Relaxed structures from a DFT study of Si on Ga's site at the Ga core of the Lomer edge dislocation in GaAs (F-43m)

They can include metastable forms and reference structures, such as a clean host or a free molecule. Learned potentials proposed many of the starting structures, and made any amorphous part.

The defect in the dipole's cell (As280Ga279Si, charge +1), relaxed in r2SCAN:
560
Lattice="19.9079 -20.1493 -2.0116 19.9108 20.1493 1.9971 0 0 16.0337" pbc="T T T"
Ga 19.935 -18.006 -0.008
As 22.028 -16.564 -0.007
As 18.065 -16.51 -0.008
Ga 24.431 -12.285 -0.007
Ga 20.439 -12.25 -0.007
Ga 16.544 -12.14 -0.006
Ga 12.63 -11.976 -0.005
As 26.519 -10.897 -0.017
As 18.532 -10.754 -0.007
As 22.455 -10.814 -0.01
As 10.615 -10.671 -0.004
As 14.638 -10.676 -0.006
Ga 8.633 -6.675 -0.003
Ga 12.597 -6.674 -0.006
Ga 16.5 -6.566 -0.006
Ga 20.372 -6.479 -0.009
Ga 24.383 -6.472 -0.01
Ga 28.47 -6.374 -0.01
Ga 32.58 -6.375 -0.011
As 10.615 -5.36 -0.004
As 6.725 -5.226 -0.003
As 14.505 -5.226 -0.005
As 18.359 -5.041 -0.008
As 22.323 -5.032 -0.009
As 26.359 -4.976 -0.011
As 34.69 -4.976 -0.012
As 30.525 -4.853 -0.011
Ga 9.398 -1.241 -0.004
Ga 11.833 -1.242 -0.004
Ga 1.523 -0.751 -0.001
Ga 5.527 -0.839 -0.002
Ga 15.704 -0.839 -0.007
Ga 19.709 -0.751 -0.008
Ga 23.737 -0.701 -0.009
Ga 37.313 -0.701 -0.014
Ga 27.824 -0.62 -0.01
Ga 33.227 -0.619 -0.012
As 10.616 3.176 1.938
As 19.547 -19.406 1.997
Ga 18.285 -15.095 1.997
Ga 22.248 -15.142 1.998
As 20.323 -13.672 1.997
As 24.338 -13.734 1.997
As 16.473 -13.516 1.998
Ga 18.53 -9.361 1.997
Ga 22.456 -9.368 1.995
Ga 26.506 -9.398 1.993
Ga 30.525 -9.391 2.003
Ga 10.615 -9.33 2
Ga 14.626 -9.331 1.998
As 8.606 -8.015 2.002
As 12.623 -8.014 1.999
As 16.579 -7.933 1.998
As 20.473 -7.902 1.996
As 24.469 -7.935 1.992
As 28.511 -7.874 1.994
Ga 10.615 -4.028 1.999
Ga 6.843 -3.866 2.001
Ga 14.389 -3.867 1.998
Ga 18.169 -3.632 1.997
Ga 22.139 -3.601 1.995
Ga 26.226 -3.519 1.994
Ga 34.825 -3.52 1.992
Ga 30.526 -3.358 1.993
As 8.788 -2.511 1.999
As 12.443 -2.512 1.999
As 5.113 -2.221 2.006
As 16.117 -2.221 2
As 20.057 -2.154 1.997
As 24.064 -2.12 1.995
As 36.985 -2.119 1.991
As 28.227 -2.023 1.994
As 32.824 -2.023 1.992
Ga 8.113 1.909 1.983
Ga 13.119 1.908 1.98
Ga 4.021 2.087 2.005
Ga 17.212 2.087 1.999
Ga 21.205 2.143 1.996
Ga 25.135 2.205 1.996
Ga 35.916 2.206 1.99
Ga 28.794 2.684 1.993
Ga 32.258 2.684 1.992
As 6.203 3.471 2.012
As 15.028 3.47 2.009
As 19.112 3.585 1.999
As 23.075 3.638 1.997
As 26.772 3.935 1.994
As 34.279 3.936 1.992
As 30.526 4.281 1.993
Ga 8.622 7.721 2.027
Ga 12.611 7.721 2.026
Ga 16.71 7.864 2.001
Ga 20.703 7.899 1.997
Ga 24.597 8.009 1.995
Ga 28.511 8.173 1.994
As 10.616 9.253 2.004
As 14.621 9.251 1.992
As 18.686 9.334 1.998
As 22.609 9.396 1.995
As 26.503 9.473 1.995
Ga 24.642 13.584 1.995
Ga 16.759 13.677 1.999
Ga 20.769 13.67 1.997
As 18.818 15.117 1.997
As 22.782 15.108 1.996
Ga 19.941 -18.005 4.001
As 22.036 -16.566 4.001
As 18.068 -16.511 4.001
Ga 24.426 -12.281 4.002
Ga 20.435 -12.249 4.001
Ga 16.542 -12.14 4.003
Ga 12.63 -11.976 4.004
As 26.507 -10.883 4
As 18.529 -10.753 4.002
As 22.449 -10.811 4
As 10.615 -10.671 4.005
As 14.636 -10.675 4.003
Ga 8.633 -6.673 4.006
Ga 12.597 -6.672 4.003
Ga 16.498 -6.565 4.002
Ga 20.371 -6.478 4
Ga 24.382 -6.471 3.997
Ga 28.469 -6.374 3.999
Ga 32.581 -6.375 3.998
As 10.614 -5.357 4.005
As 6.726 -5.223 4.006
As 14.504 -5.224 4.004
As 18.358 -5.04 4.002
As 22.323 -5.032 3.999
As 26.358 -4.975 3.998
As 34.691 -4.976 3.996
As 30.525 -4.854 3.997
Ga 9.399 -1.238 4
Ga 11.832 -1.239 4
Ga 5.546 -0.825 4.004
Ga 15.684 -0.825 3.999
Ga 1.529 -0.749 4.009
Ga 19.703 -0.749 4.002
Ga 23.735 -0.701 4
Ga 37.316 -0.7 3.995
Ga 27.823 -0.62 3.998
Ga 33.228 -0.619 3.996
As 7.755 0.536 4.004
As 13.475 0.536 4.001
As 3.668 0.689 4.011
As 17.562 0.69 4.005
As 21.592 0.743 4.001
As 25.627 0.817 4
As 35.425 0.818 3.994
As 29.283 1.346 3.998
As 31.769 1.346 3.996
Ga 10.616 4.673 4.005
Ga 6.387 4.915 4.017
Ga 14.845 4.914 4.014
Ga 18.893 5.007 4.004
Ga 22.856 5.053 4.001
Ga 26.682 5.307 3.999
Ga 34.37 5.308 3.996
Ga 30.526 5.58 3.997
As 8.572 6.218 4.017
As 12.659 6.218 4.016
As 16.803 6.414 4.006
As 20.818 6.477 4.002
As 24.667 6.632 4
As 28.517 6.839 3.998
As 32.535 6.84 3.996
Ga 14.635 10.751 4.003
Ga 18.686 10.78 4.002
Ga 22.611 10.789 4
Ga 26.515 10.817 3.999
As 16.672 12.213 4
As 20.668 12.247 4.001
As 24.563 12.217 4
As 12.63 12.275 4.004
Ga 19.003 16.549 4.002
Ga 22.972 16.518 4.002
As 21.085 17.996 4.002
As 19.548 -19.406 6.005
Ga 18.286 -15.095 6.005
Ga 22.25 -15.141 6.004
As 20.323 -13.672 6.004
As 24.34 -13.736 6.003
As 16.473 -13.517 6.007
Ga 18.528 -9.36 6.006
Ga 22.452 -9.366 6.004
Ga 26.499 -9.388 6.002
Ga 30.525 -9.393 6.001
Ga 10.615 -9.329 6.009
Ga 14.625 -9.33 6.007
As 8.607 -8.013 6.01
As 12.623 -8.012 6.008
As 16.577 -7.932 6.007
As 20.47 -7.9 6.005
As 24.463 -7.929 6.003
As 28.511 -7.873 6.002
Ga 10.615 -4.022 6.007
Ga 6.845 -3.862 6.009
Ga 14.387 -3.862 6.007
Ga 18.164 -3.626 6.005
Ga 22.137 -3.601 6.004
Ga 26.224 -3.519 6.002
Ga 34.826 -3.52 6
Ga 30.526 -3.359 6.001
As 8.789 -2.505 6.008
As 12.442 -2.506 6.008
As 5.12 -2.213 6.011
As 16.111 -2.213 6.006
As 20.054 -2.152 6.006
As 24.062 -2.119 6.004
As 36.987 -2.119 5.999
As 28.226 -2.023 6.002
As 32.825 -2.023 6
Ga 8.177 1.917 6.009
Ga 13.054 1.917 6.006
Ga 4.042 2.097 6.013
Ga 17.19 2.097 6.007
Ga 21.199 2.144 6.005
Ga 25.133 2.205 6.004
Ga 35.918 2.206 5.998
Ga 28.793 2.684 6.002
Ga 32.258 2.684 6.001
As 10.616 3.111 5.992
As 6.232 3.467 6.013
As 14.999 3.467 6.01
As 19.104 3.583 6.007
As 23.073 3.637 6.005
As 26.771 3.934 6.003
As 34.28 3.935 6
As 30.526 4.28 6.001
Ga 8.597 7.73 6.019
Ga 12.636 7.73 6.018
Ga 16.715 7.868 6.01
Ga 20.706 7.9 6.006
Ga 24.599 8.009 6.004
Ga 28.511 8.173 6.003
As 10.616 9.247 6.012
As 14.633 9.266 6.01
As 18.691 9.337 6.008
As 22.612 9.397 6.005
As 26.504 9.473 6.004
Ga 24.643 13.585 6.004
Ga 16.76 13.677 6.006
Ga 20.77 13.671 6.006
As 18.818 15.118 6.005
As 22.783 15.109 6.006
Ga 19.941 -18.005 8.009
As 22.036 -16.566 8.007
As 18.068 -16.511 8.009
Ga 24.426 -12.281 8.005
Ga 20.435 -12.249 8.008
Ga 16.542 -12.14 8.01
Ga 12.63 -11.976 8.012
As 26.507 -10.883 8.004
As 18.529 -10.753 8.01
As 22.449 -10.812 8.007
As 10.615 -10.671 8.013
As 14.636 -10.676 8.011
Ga 8.634 -6.671 8.014
Ga 12.596 -6.67 8.012
Ga 16.497 -6.563 8.011
Ga 20.369 -6.476 8.009
Ga 24.382 -6.471 8.009
Ga 28.469 -6.374 8.005
Ga 32.581 -6.374 8.004
As 10.614 -5.353 8.013
As 6.727 -5.221 8.014
As 14.503 -5.221 8.012
As 18.355 -5.037 8.01
As 22.322 -5.031 8.009
As 26.358 -4.975 8.007
As 34.692 -4.976 8.005
As 30.525 -4.854 8.006
Ga 9.399 -1.234 8.012
Ga 11.832 -1.234 8.012
Ga 5.55 -0.821 8.015
Ga 15.681 -0.821 8.01
Ga 1.532 -0.746 8.016
Ga 19.699 -0.746 8.009
Ga 23.733 -0.7 8.008
Ga 37.317 -0.699 8.003
Ga 27.822 -0.62 8.006
Ga 33.229 -0.619 8.004
As 7.75 0.534 8.014
As 13.48 0.535 8.011
As 3.671 0.692 8.016
As 17.559 0.693 8.009
As 21.591 0.743 8.009
As 25.626 0.817 8.008
As 35.425 0.818 8.003
As 29.283 1.345 8.006
As 31.769 1.346 8.005
Ga 10.616 4.642 8.013
Ga 6.395 4.914 8.014
Ga 14.838 4.914 8.011
Ga 18.891 5.008 8.01
Ga 22.856 5.053 8.009
Ga 26.682 5.307 8.007
Ga 34.37 5.307 8.004
Ga 30.526 5.579 8.005
As 8.578 6.215 8.013
As 12.654 6.214 8.012
As 16.8 6.412 8.011
As 20.818 6.477 8.01
As 24.667 6.632 8.008
As 28.517 6.839 8.007
As 32.535 6.839 8.005
Ga 14.643 10.761 8.012
Ga 18.689 10.783 8.011
Ga 22.613 10.79 8.009
Ga 26.516 10.818 8.008
As 16.678 12.219 8.012
As 20.671 12.249 8.01
As 24.564 12.218 8.008
As 12.631 12.276 8.012
Ga 19.005 16.549 8.011
Ga 22.978 16.523 8.009
As 21.087 17.997 8.01
As 19.547 -19.406 10.013
Ga 18.285 -15.095 10.013
Ga 22.248 -15.142 10.01
As 20.323 -13.672 10.012
As 24.338 -13.735 10.009
As 16.473 -13.517 10.015
Ga 18.53 -9.36 10.014
Ga 22.455 -9.368 10.012
Ga 26.506 -9.398 10.011
Ga 30.525 -9.391 10
Ga 10.615 -9.329 10.017
Ga 14.625 -9.331 10.015
As 8.606 -8.013 10.018
As 12.623 -8.013 10.015
As 16.578 -7.932 10.014
As 20.472 -7.901 10.013
As 24.469 -7.935 10.014
As 28.511 -7.874 10.01
Ga 10.615 -4.022 10.018
Ga 6.845 -3.862 10.019
Ga 14.387 -3.862 10.016
Ga 18.164 -3.626 10.014
Ga 22.137 -3.599 10.013
Ga 26.225 -3.519 10.011
Ga 34.826 -3.519 10.009
Ga 30.526 -3.358 10.009
As 8.789 -2.504 10.018
As 12.442 -2.506 10.018
As 5.12 -2.213 10.02
As 16.111 -2.213 10.014
As 20.053 -2.152 10.013
As 24.063 -2.119 10.012
As 36.987 -2.119 10.007
As 28.226 -2.023 10.011
As 32.825 -2.023 10.009
Ga 8.177 1.917 10.019
Ga 13.054 1.917 10.016
Ga 4.042 2.096 10.019
Ga 17.19 2.097 10.012
Ga 21.199 2.144 10.013
Ga 25.134 2.205 10.012
Ga 35.918 2.206 10.007
Ga 28.793 2.683 10.01
Ga 32.258 2.684 10.009
As 10.616 3.111 10.033
As 6.232 3.467 10.015
As 14.999 3.467 10.013
As 19.104 3.583 10.013
As 23.073 3.637 10.013
As 26.771 3.934 10.011
As 34.28 3.935 10.008
As 30.526 4.28 10.01
Ga 8.597 7.73 10.008
Ga 12.636 7.73 10.007
Ga 16.715 7.868 10.013
Ga 20.707 7.9 10.013
Ga 24.599 8.009 10.012
Ga 28.511 8.173 10.011
As 10.616 9.247 10.014
As 14.633 9.266 10.014
As 18.691 9.337 10.015
As 22.612 9.397 10.012
As 26.504 9.473 10.012
Ga 24.644 13.586 10.012
Ga 16.76 13.678 10.017
Ga 20.772 13.673 10.015
As 18.819 15.118 10.016
As 22.786 15.112 10.014
Ga 19.935 -18.006 12.018
As 22.028 -16.564 12.015
As 18.065 -16.51 12.017
Ga 24.431 -12.285 12.013
Ga 20.439 -12.25 12.016
Ga 16.544 -12.14 12.018
Ga 12.63 -11.976 12.02
As 26.519 -10.897 12.022
As 18.532 -10.754 12.018
As 22.455 -10.814 12.016
As 10.615 -10.671 12.021
As 14.637 -10.676 12.019
Ga 8.633 -6.673 12.022
Ga 12.597 -6.672 12.019
Ga 16.498 -6.565 12.019
Ga 20.371 -6.478 12.016
Ga 24.383 -6.471 12.015
Ga 28.47 -6.374 12.013
Ga 32.58 -6.374 12.012
As 10.615 -5.357 12.02
As 6.726 -5.223 12.022
As 14.504 -5.224 12.019
As 18.358 -5.04 12.016
As 22.323 -5.032 12.016
As 26.359 -4.976 12.015
As 34.691 -4.976 12.013
As 30.525 -4.853 12.014
Ga 9.399 -1.238 12.025
Ga 11.832 -1.239 12.025
Ga 5.546 -0.824 12.027
Ga 15.684 -0.825 12.021
Ga 1.529 -0.748 12.024
Ga 19.702 -0.749 12.017
Ga 23.735 -0.7 12.016
Ga 37.316 -0.7 12.011
Ga 27.823 -0.619 12.015
Ga 33.228 -0.619 12.013
As 7.755 0.536 12.025
As 13.475 0.536 12.021
As 3.668 0.689 12.021
As 17.562 0.69 12.014
As 21.592 0.743 12.017
As 25.627 0.817 12.017
As 35.425 0.818 12.011
As 29.283 1.346 12.015
As 31.769 1.347 12.013
Ga 10.616 4.673 12.021
Ga 6.388 4.915 12.012
Ga 14.845 4.914 12.009
Ga 18.893 5.007 12.016
Ga 22.856 5.053 12.017
Ga 26.682 5.307 12.015
Ga 34.37 5.308 12.012
Ga 30.526 5.58 12.014
As 8.573 6.218 12.01
As 12.659 6.218 12.009
As 16.803 6.414 12.017
As 20.818 6.477 12.017
As 24.667 6.632 12.016
As 28.517 6.839 12.015
As 32.535 6.84 12.013
Ga 14.635 10.751 12.021
Ga 18.686 10.781 12.019
Ga 22.612 10.789 12.017
Ga 26.516 10.818 12.016
As 16.673 12.214 12.022
As 20.669 12.248 12.018
As 24.563 12.217 12.016
As 12.63 12.275 12.021
Ga 22.978 16.523 12.018
Ga 19.005 16.55 12.019
As 21.088 17.998 12.017
As 19.543 -19.407 14.022
Ga 18.29 -15.095 14.022
Ga 22.257 -15.145 14.021
As 20.332 -13.672 14.021
As 24.359 -13.736 14.02
As 16.477 -13.517 14.023
Ga 18.531 -9.361 14.022
Ga 22.456 -9.368 14.02
Ga 26.505 -9.395 14.019
Ga 30.525 -9.39 14.018
Ga 10.615 -9.33 14.025
Ga 14.626 -9.331 14.023
As 8.606 -8.015 14.026
As 12.623 -8.014 14.023
As 16.579 -7.933 14.023
As 20.473 -7.902 14.021
As 24.468 -7.934 14.019
As 28.511 -7.874 14.018
Ga 10.615 -4.028 14.026
Ga 6.843 -3.866 14.027
Ga 14.389 -3.867 14.025
Ga 18.17 -3.632 14.021
Ga 22.139 -3.601 14.02
Ga 26.226 -3.52 14.019
Ga 34.825 -3.52 14.017
Ga 30.526 -3.358 14.018
As 8.788 -2.511 14.026
As 12.443 -2.513 14.026
As 5.113 -2.221 14.025
As 16.117 -2.221 14.02
As 20.057 -2.154 14.021
As 24.064 -2.12 14.02
As 36.985 -2.119 14.015
As 28.227 -2.023 14.019
As 32.824 -2.023 14.017
Ga 8.114 1.909 14.045
Ga 13.12 1.908 14.042
Ga 4.021 2.087 14.027
Ga 17.212 2.087 14.02
Ga 21.205 2.143 14.021
Ga 25.135 2.205 14.021
Ga 35.916 2.206 14.016
Ga 28.794 2.684 14.019
Ga 32.258 2.684 14.018
As 6.203 3.471 14.016
As 15.028 3.47 14.013
As 19.112 3.585 14.021
As 23.075 3.638 14.022
As 26.772 3.935 14.019
As 34.279 3.936 14.017
As 30.526 4.281 14.018
Ga 8.622 7.721 14
Ga 12.611 7.721 13.999
Ga 16.71 7.864 14.021
Ga 20.703 7.899 14.021
Ga 24.597 8.009 14.02
Ga 28.511 8.172 14.019
As 10.616 9.254 14.022
As 14.621 9.252 14.031
As 18.686 9.334 14.024
As 22.609 9.396 14.021
As 26.503 9.473 14.02
Ga 24.643 13.585 14.02
Ga 16.759 13.677 14.024
Ga 20.77 13.671 14.022
As 18.818 15.118 14.023
As 22.783 15.109 14.02
As 10.615 3.176 14.087
As 7.73 0.511 16.031
As 13.501 0.511 16.028
As 3.66 0.687 16.033
As 17.57 0.687 16.026
As 21.596 0.742 16.025
As 25.629 0.817 16.025
As 35.423 0.818 16.02
As 29.283 1.346 16.023
As 31.768 1.347 16.022
Si 10.616 4.669 16.03
Ga 6.387 4.876 16.031
Ga 14.846 4.875 16.028
Ga 18.884 5.004 16.027
Ga 22.851 5.053 16.026
Ga 26.679 5.308 16.024
Ga 34.372 5.308 16.021
Ga 30.526 5.58 16.022
As 8.625 6.179 16.03
As 12.606 6.179 16.029
As 16.781 6.413 16.028
As 20.809 6.477 16.026
As 24.664 6.632 16.024
As 28.516 6.839 16.023
As 32.536 6.84 16.021
Ga 14.636 10.754 16.029
Ga 18.686 10.78 16.028
Ga 22.611 10.789 16.025
Ga 26.515 10.817 16.024
As 16.673 12.214 16.028
As 20.668 12.247 16.026
As 24.562 12.217 16.024
As 12.63 12.275 16.029
Ga 19.003 16.549 16.027
Ga 22.972 16.518 16.025
As 21.085 17.996 16.025
